Calculated properties

V$_2$ScLuO$_8$ in No. 82 | LAK (remark: doubtful) | hole mass (harmonic mean over directions): 2.029 m_e
Sn4Ge4TeSSe6 in No. 6 | DFT (r2SCAN) (remark: doubtful: the gap is so narrow that the bands may be inverted) | hole mass (harmonic mean over directions): 0.187 m_e
MgBrAt in No. 12 | r2SCAN+D4+SOC | hole mass (harmonic mean over directions): 0.553 m_e
GaInBaO$_4$ in No. 74 | PBEsol+D3 (remark: doubtful) | hole mass (harmonic mean over directions): 2.422 m_e